Compound	Space group	measured	Functional	Remark	Formation enthalpy [eV/atom]
Bi$_2$Pb$_2$Te$_5$	Cm	Bi2Pb2Te5 (P-3m1): formation enthalpy = -225 kJ/mol	DFT (PBE)	doubtful: it includes the strain energy of another functional's geometry	-0.24